Calculated properties

[PBE0-D3(BJ)/SMD//B3LYP-D4] OH⁻-induced splitting of SiH2(OH)-SnH3 (SiGeSn model cluster) at its Si–Sn bond under aqueous conditions, 3 further explicit waters, etchant at 1 mol/L, associative path (remark: this method missed its lab check): Gibbs energy of the product complex relative to the separated reactants (25 °C) = -71.1 kJ/mol